Calculated properties

I-precovered Rh(111) (3.8 I per nm²) with adsorbed Rh(CH2CHCH2)3, 1.57 nm² cell | r2SCAN+rVV10//rev-vdW-DF2 (remark: the same calculation in rev-vdW-DF2 missed its lab check on clean surfaces; the slab's lower magnetic state isn't used) | E_ads (negative if bound): -1.48 eV
reaction Ru(CH2CHCHCH2)(PhEt)* → Ru(CH2CHCHCH)(PhEt)* + H* on Ru(10-15) precovered with 5.9 CO per nm², 1.69 nm² cell, PhEt: ethylbenzene | harmonic transition-state theory on optB88-vdW//rev-vdW-DF2 (remark: the same calculation in rev-vdW-DF2 missed its lab check on clean surfaces' barriers; an adsorbed state may be short-lived; may be too fast, as any rise to the separated fragments isn't counted) | base-10 logarithm of the forward reaction rate constant in s⁻¹ at 200 °C: 5.7 | base-10 logarithm of the forward reaction rate constant in s⁻¹ at 300 °C: 6.9 | base-10 logarithm of the forward reaction rate constant in s⁻¹ at 400 °C: 7.7
otherwise bare Si(001)-(2×1), reaction SiHCl2* → SiCl2* + H* (decomposition of an adsorbed fragment; the group's H moves to a surface Si atom that is three or more bonds from its site, and its Si atom bonds to a surface Si atom that is two bonds from its site) at the two atoms of one dimer (Si-SiHCl2 and Si-H), 2.36 nm² cell | r2SCAN+rVV10 (remark: the reference surface relaxed to a lower form) | ZPE contribution to the activation energy: -0.08 eV
O3/Ge(111)-(2×2) adatom/rest-atom reconstruction (bare), coverage 0.60 per nm², intact | ωB97M-V//r2SCAN+rVV10 (remark: the same calculation in r2SCAN+rVV10 missed its lab check; at best metastable, as a reacted form is lower in r2SCAN+rVV10; a bond of the surface opens) | adsorption energy E_ads (negative = exothermic): -3.47 eV
an antiparallel bilayer of GaSe-type GaTe in AbbA CbbC stacking, sites lettered from the bottom, anions in capitals | HSE06 on r2SCAN+rVV10 geometries (remark: not checked against measurements) | vacuum-aligned VBM (upper-side vacuum as zero, at 0.12 of the Γ-to-K path): -5.320 eV | layer 1 contribution to the VBM (layers counted from the bottom): 50 % | layer 2 contribution to the VBM (layers counted from the bottom): 50 % | conduction band minimum at M relative to the top vacuum level: -3.645 eV | fraction of the CBM probability density in layer 1 from the bottom: 50 % | fraction of the CBM probability density in layer 2 from the bottom: 50 %
a-InGaZnO (In:Ga:Zn = 2:1:3), O atom (bonded to 2 In, 1 Ga and 1 Zn; 3.47 Å from the defect) at an O vacancy with two H 3.6 and 3.9 Å away (charge +2; as one H on metal and a hydroxyl; the missing O was bonded to 1 In and 3 Zn; the metals nearest to the vacant site are Zn at 1.7 Å, Zn at 2.2 Å, Zn at 2.2 Å, In at 2.5 Å and Zn at 3.0 Å) | LAK on r2SCAN geometries (remark: such values missed their lab check; a learned potential made the glass) | oxygen-17 quadrupolar coupling C_Q: -2.60 MHz
CoSi2(111) (bare, Si-Co-Si termination), Cl atom (bonded to Si of the surface) of reacted WOCl4 (split into Cl2OW (on Co and Si), Cl (on Si) and Cl (on Co and Si)), coverage 0.91 per nm² | r2SCAN ΔSCF on r2SCAN+rVV10 geometries (remark: its lab check passed, but had no case like this; other products may be lower) | Cl 2p3/2 core-level binding energy relative to EF (calibrated against one experimental peak): 199.03 eV
OH-terminated α-cristobalite SiO2(101) with 4.9 single Si-OH groups per nm², band of the antisymmetric C-H stretch of CH3 bonded to N (the lower in wavenumber of 2 such; 6 modes per cell) at the reacting site after the step Hf-O-H* + Hf(NMe2)4 → Hf-O-Hf(NMe2)3* + HNMe2 (earlier: HfCl4 binds at O-H and loses Cl as HCl, then H2O replaces the grafted group's Cl with OH, releasing HCl (three times)), 1.6 nm² cell | r2SCAN+rVV10 (remark: the product may have lower forms) | d_avg of the bonds involved in the stretching mode: 1.101 Å | Cartesian IFC between the bonded atoms in the bond direction: 27.5 eV/Å²